First-principles data

Within optB88-vdW//r2SCAN+rVV10, the reaction OH* + Hhfac → hfac* + H2O (Hhfac = hexafluoroacetylacetone (enol)) on methylated amorphous SiO2 (a model of SiOCH), with 2.8 Si-CH3 and 1.4 OH per nm² (1.45 nm² cell) (remark: not checked against measurements; one patch of a glass that a learned potential made; the slab may have a lower form) is found to have a ΔE_rxn (separated reactants → adsorbed products) of -0.26 eV, a ΔE_rxn (separated reactants → separated products) of -0.03 eV and a gaseous product desorption energy of 0.23 eV.

The reaction H* + H* → H2(g) (recombinative desorption) at the two atoms of one dimer (C-H and C-H) on H-covered diamond(001)-2×1 (surface supercell of 1.01 nm²) was studied in transition-state theory on RPBE//r2SCAN+rVV10 (remark: r2SCAN+rVV10 missed its lab check on barriers; a spin crossing wasn't calculated; its electronic state is in doubt; the saddle may be that of another motion), where its base-10 logarithm of the barrier-crossing rate constant in s⁻¹ at 700 °C equals -6.9, its base-10 logarithm of the barrier-crossing rate constant in s⁻¹ at 900 °C equals -3.1 and its base-10 logarithm of the barrier-crossing rate constant in s⁻¹ at 1100 °C equals -0.4.

One impact of a neutral 25 eV F atom on bare Ru(0001) (incident along the normal, aimed at a point 0.1 Å from the highest Ru atom, on a line that passes 0.10 Å from Ru at the top and 1.48 Å from Ru 2.0 Å below the top, slab at 0 K, at the moment of the greatest force on the projectile) was studied in r2SCAN molecular dynamics (remark: one trajectory, not a mean), where its F_projectile equals 123.4 eV/Å, its separation between the projectile and its nearest Ru neighbour equals 1.17 Å, its depth of the projectile relative to the highest host atom (positive below, negative above) equals -1.14 Å and its projectile's kinetic energy equals 1.35 eV.

HfCl4 adsorbed on a full inhibitor layer of acetic acid (bound by AcOH + OH* → C2H3O2* + H2O; 5.4 per nm²) on a-Al2O3 (7.2 OH/nm²) (supercell area of 1.11 nm²) was studied in transition-state theory on HSE06-D3(BJ)//r2SCAN+rVV10 (remark: not checked against measurements; one patch of a glass that a learned potential made; the reference layer relaxed to a lower form; the slab has a lower form; with estimated vibrations), where its Arrhenius desorption activation energy of the intact molecule at 250 °C equals 1.76 eV, its lg(k_des/s⁻¹), molecular desorption, T = 150 °C equals -2.2, its lg(k_des/s⁻¹), molecular desorption, T = 250 °C equals 1.8 and its lg(k_des/s⁻¹), molecular desorption, T = 350 °C equals 4.5.